Formula  Symmetry  System  Theory  Work function [eV]
PtNiSi2  Pmn21  (010) surface, 16.2 Å film  PBEsol  4.94